{"formula": "Er4Ge4Li(101)", "sg": "Pnma", "xc": "r²SCAN", "work function Φ [eV]": 3.58}
{"formula": "Au4Pb3", "sg": "Cmcm", "case": "(011) surface", "xc": "r²SCAN", "work function Φ [eV]": 3.93}
{"formula": "CuAsTe", "sg": "Pnma", "case": "(312) surface", "xc": "r2SCAN+rVV10", "work function Φ [eV]": 5.14}
{"formula": "trigonal BaSi2", "sg": "P-3m1", "case": "(11-20) surface", "xc": "r²SCAN", "work function Φ [eV]": 2.93}
{"formula": "Al2NSc6(111)", "sg": "Fm-3m", "xc": "r²SCAN", "work function Φ [eV]": 3.83}
{"formula": "Cu2Sb2Sr(110)", "sg": "P4/nmm", "xc": "r2SCAN+rVV10", "work function Φ [eV]": 3.93}
{"formula": "AuDy5Tl4(110)", "sg": "P4/mmm", "xc": "r²SCAN", "work function Φ [eV]": 3.57}
{"formula": "CuSb2Y(111)", "sg": "P4/nmm", "xc": "r²SCAN", "work function Φ [eV]": 4.27}